First-principles data

Ba₁₂Ga₃O₅ (Ia-3d) by HSE06+D3 → volumetric mass density 4.99 g cm⁻³, energy above the convex hull of competing phases 113 meV/atom
Cs₂In₇Sb (P-4m2) by r2SCAN+rVV10 → volumetric mass density 6.13 g cm⁻³, energy above the convex hull of competing phases 41 meV/atom, cohesive energy Ec 2.54 eV atom⁻¹, Fermi-level density of states 0.42 per eV per atom
BaZn₂O₃ (Cmc2₁) by r2SCAN+rVV10 → volumetric mass density 5.95 g cm⁻³, energy above the convex hull of competing phases 11 meV/atom, cohesive energy Ec 4.45 eV atom⁻¹
SnSiO₄ (I-4) by DFT (r2SCAN) → volumetric mass density 3.28 g cm⁻³, energy above the convex hull of competing phases 238 meV/atom, cohesive energy Ec 5.42 eV atom⁻¹
MgHg₃Se₄ (P-43m) by DFT (r2SCAN) → volumetric mass density 6.82 g cm⁻³, energy above the convex hull of competing phases 18 meV/atom, cohesive energy Ec 2.20 eV atom⁻¹
Sc₂Rh₃In (P-3m1) by DFT (r2SCAN) → volumetric mass density 8.67 g cm⁻³, energy above the convex hull of competing phases 8 meV/atom, cohesive energy Ec 5.43 eV atom⁻¹, Fermi-level density of states 0.19 per eV per atom
L21 Ru₂NbAl by DFT (r2SCAN) → volumetric mass density 9.18 g cm⁻³, energy above the convex hull of competing phases -185 meV/atom, cohesive energy Ec 6.40 eV atom⁻¹, Fermi-level density of states 0.04 per eV per atom
AgTaWO6 (Ima2) by r2SCAN+rVV10 → volumetric mass density 6.86 g cm⁻³, energy above the convex hull of competing phases 63 meV/atom, cohesive energy Ec 6.35 eV atom⁻¹
SnTe (Pnma) by r2SCAN+rVV10 → volumetric mass density 6.35 g cm⁻³, energy above the convex hull of competing phases 13 meV/atom, cohesive energy Ec 3.26 eV atom⁻¹ [measured: SnTe (Fm-3m): density = 6.445 g/cm³ (single crystal, 300 K), cohesive energy = 568 kJ/mol (heats of formation)]
CdMnGa₄S₈ (P-4) by r2SCAN+rVV10 → volumetric mass density 3.80 g cm⁻³, energy above the convex hull of competing phases 2 meV/atom, cohesive energy Ec 3.84 eV atom⁻¹
LiGaGe₂O₆ (C2/c) by r2SCAN+U → volumetric mass density 5.00 g cm⁻³, energy above the convex hull of competing phases 25 meV/atom
δ-Lu₆UO₁₂ by DFT (r2SCAN) → volumetric mass density 9.69 g cm⁻³, energy above the convex hull of competing phases -15 meV/atom, cohesive energy Ec 7.25 eV atom⁻¹
Fe₆Ge₅ (C2/m) by DFT (r2SCAN) → volumetric mass density 8.00 g cm⁻³, energy above the convex hull of competing phases 103 meV/atom, cohesive energy Ec 4.26 eV atom⁻¹, Fermi-level density of states 0.42 per eV per atom
Ca5Cu2N4 (P4/ncc) by r2SCAN+rVV10 → volumetric mass density 3.29 g cm⁻³, energy above the convex hull of competing phases 1 meV/atom, cohesive energy Ec 4.33 eV atom⁻¹
Na4Cu3FeO8 (R-3m) by DFT (r2SCAN) → volumetric mass density 4.76 g cm⁻³, energy above the convex hull of competing phases 53 meV/atom, cohesive energy Ec 3.98 eV atom⁻¹
Th3P4-type Ce₃S₄ by DFT (r2SCAN) → volumetric mass density 5.57 g cm⁻³, energy above the convex hull of competing phases -2 meV/atom, cohesive energy Ec 5.79 eV atom⁻¹, Fermi-level density of states 0.93 per eV per atom [measured: density = 5.51 g/cm³ (293 K), cohesive energy = 6.1187 eV per atom]
TiTaMo (I4mm) by DFT (r2SCAN) → volumetric mass density 10.75 g cm⁻³, energy above the convex hull of competing phases 65 meV/atom, cohesive energy Ec 6.13 eV atom⁻¹, Fermi-level density of states 1.37 per eV per atom
Pt₂Te₃ (R-3m) by DFT (LDA) → volumetric mass density 11.20 g cm⁻³, energy above the convex hull of competing phases -2 meV/atom, Fermi-level density of states 0.27 per eV per atom
NiAs-type MgPo by DFT (r2SCAN) → volumetric mass density 6.69 g cm⁻³ [measured: density = 6.7 g/cm³ (NiAs type, calculated from lattice parameters)]
In₂GaAs₃ (I-4m2) by r2SCAN+rVV10 → volumetric mass density 5.54 g cm⁻³, energy above the convex hull of competing phases 21 meV/atom, cohesive energy Ec 3.28 eV atom⁻¹
Cu₂TeSe₂ (C2/m) by r2SCAN+rVV10 → volumetric mass density 6.81 g cm⁻³, energy above the convex hull of competing phases 178 meV/atom, cohesive energy Ec 3.21 eV atom⁻¹, Fermi-level density of states 0.32 per eV per atom
double perovskite Sr₂CaMoO₆ by DFT (r2SCAN) → volumetric mass density 4.90 g cm⁻³, energy above the convex hull of competing phases -21 meV/atom, cohesive energy Ec 5.77 eV atom⁻¹
Sc₃Hf₂N₄ (C2/m) by DFT (r2SCAN) → volumetric mass density 7.89 g cm⁻³, energy above the convex hull of competing phases 74 meV/atom, cohesive energy Ec 6.77 eV atom⁻¹, Fermi-level density of states 0.31 per eV per atom
monazite-type SrSeO₄ by r2SCAN+rVV10 → volumetric mass density 4.47 g cm⁻³, energy above the convex hull of competing phases -143 meV/atom, cohesive energy Ec 4.59 eV atom⁻¹ [measured: density = 4.25 g/cm³]
Mn₂GaPaO₆ (R3) by DFT (r2SCAN) → volumetric mass density 6.97 g cm⁻³, energy above the convex hull of competing phases 115 meV/atom, cohesive energy Ec 5.82 eV atom⁻¹
Gd2O3 (Ia-3) by DFT (r2SCAN) → volumetric mass density 7.64 g cm⁻³, cohesive energy Ec 7.03 eV atom⁻¹ [measured: density = 7.4 g/cm³ (approximate)]
Nb₂O₃ (C2/c) by DFT (r2SCAN) → volumetric mass density 6.87 g cm⁻³, energy above the convex hull of competing phases 40 meV/atom, cohesive energy Ec 6.80 eV atom⁻¹, Fermi-level density of states 0.22 per eV per atom
WMn₂Ni₉ (P4/mmm) by DFT (r2SCAN) → volumetric mass density 10.00 g cm⁻³, energy above the convex hull of competing phases 18 meV/atom, cohesive energy Ec 4.83 eV atom⁻¹, Fermi-level density of states 0.55 per eV per atom
Fe₄Ni (Fmmm) by DFT (r2SCAN) → volumetric mass density 8.15 g cm⁻³, energy above the convex hull of competing phases 37 meV/atom, cohesive energy Ec 4.68 eV atom⁻¹, Fermi-level density of states 0.78 per eV per atom
CsNaGa₂H₈ (R-3) by DFT (r2SCAN) → volumetric mass density 2.52 g cm⁻³, energy above the convex hull of competing phases 5 meV/atom, cohesive energy Ec 2.39 eV atom⁻¹
Hg₂BeTe₃ (Cc) by r2SCAN+rVV10 → volumetric mass density 7.35 g cm⁻³, energy above the convex hull of competing phases 17 meV/atom, cohesive energy Ec 2.39 eV atom⁻¹
PbY₃N₂ (P6₃/mmc) by DFT (r2SCAN) → volumetric mass density 7.33 g cm⁻³, energy above the convex hull of competing phases 26 meV/atom, cohesive energy Ec 5.64 eV atom⁻¹, Fermi-level density of states 0.20 per eV per atom